crystal; system; functional; remark; result
GaSb–InxAl1−xAs (x = 0.8125) heterointerface, (001) orientation, at the in-plane lattice constant of InAs; -; HSE06 with spin–orbit coupling; -; "conduction-band offset (In0.8125Al0.1875As minus GaSb) -0.680 eV; valence-band offset (GaSb minus In0.8125Al0.1875As) 0.658 eV; calculated energy gap of GaSb 0.610 eV; calculated energy gap of In0.8125Al0.1875As 0.589 eV"
Sc/4H-SiC (000-1) interface; -; r²SCAN with HSE06 band edges; this method failed its lab check; "Schottky barrier to the conduction band 1.12 eV; Schottky barrier to the valence band 2.01 eV"
amorphous SiO2/largely crystalline HfO2 with a layer of Ba-V oxide containing 50% Ba and 50% V; -; r2SCAN; a learned potential made the glass; "Vth shift -0.621 V; added thickness 3.325 Å; energy difference ΔE per cation relative to the parent oxide crystal -1.246 eV"
P63/mmc NiSb(10-10) on Pnma NdRhO3(100); -; r²SCAN+rVV10 with HSE06 band edges; "this method failed a lab check: a barrier's change between two metals on one substrate; 4f levels left out"; "Schottky barrier to the conduction band 1.25 eV; Schottky barrier to the valence band 1.01 eV"
substitutional Mo on the Ni site at the NiSi0.5Ge0.5(10-1)/Si0.5Ge0.5(111) interface; 1.88×10¹⁴ atoms/cm²; r2SCAN; "an idealized interface; this method failed its lab check"; "ΦBn 0.52 eV; ΦBp 0.08 eV"
BeCu on 4H-SiC(000-1); -; r2SCAN; -; specific interfacial energy 2.02 J/m^2
crystalline Hf3WC4/amorphous HfO2 stack; -; r2SCAN; "a learned potential made the glass; this method failed its lab check"; eWF 4.090 eV
crystalline Al3Tc on amorphous Al2O3; -; r²SCAN with HSE06 band edges; "a learned potential made the glass; doubtful"; Schottky barrier to the valence band 4.53 eV
monolayer TiS3 supported on Pd (111); -; r²SCAN+rVV10; the sheet didn't stay whole; "unrelaxed separation energy per unit area 1.931 J/m^2; interface distance d 2.153 Å; work function Φ of the contact 5.310 eV; change in E_vac after adding the 2D layer -0.171 eV"
WN/β-Ga2O3 (-201) interface; -; r2SCAN; -; specific interfacial energy -1.43 J/m^2
NbSi2 on ZnO(000-1); -; r2SCAN; -; specific interfacial energy -0.15 J/m^2
AlAs1−xPx (x = 0.875)–GaP heterointerface, (110) orientation, at the in-plane lattice constant of AlP; -; HSE06 with spin–orbit coupling; -; "conduction-band offset (GaP minus AlAs0.125P0.875) 0.570 eV; valence-band offset (AlAs0.125P0.875 minus GaP) -0.488 eV; calculated energy gap of AlAs0.125P0.875 2.119 eV; calculated energy gap of GaP 2.201 eV"
HfO2 (110) [Pca21] grown on Fe (110) [Im-3m]; -; r²SCAN+rVV10; this method missed its lab check; "out-of-plane static dielectric constant of the film material (bulk value) 20.6; bulk ε∞,zz of the film material (z along the film normal) 4.78"
ZrC/AlGaN2 (10-10) interface; -; r²SCAN with HSE06 band edges; this method failed its lab check; "Schottky barrier to the conduction band 1.52 eV; Schottky barrier to the valence band 2.66 eV"
CuGaSe2 (110) [I-42d]/InGaP2 (112) [P-4m2] [zincblende (110)] heterojunction, coincidence cell 2; -; r²SCAN+rVV10; not checked against measurements; "valence-band offset (CuGaSe2 minus InGaP2) 0.43 eV; conduction-band offset (CuGaSe2 minus InGaP2) -0.38 eV"
β-AlxIn1−xGaO3 (x = 0.75)–β-(AlxGa1−x)2O3 (x = 0.25) heterointerface, (−201) orientation, at the in-plane lattice constant of β-Ga2O3; -; a dielectric-dependent hybrid with spin–orbit coupling; -; "conduction-band offset (β-Al0.5Ga1.5O3 minus β-Al0.75In0.25GaO3) -0.193 eV; calculated energy gap of β-Al0.75In0.25GaO3 5.527 eV; calculated energy gap of β-Al0.5Ga1.5O3 5.409 eV"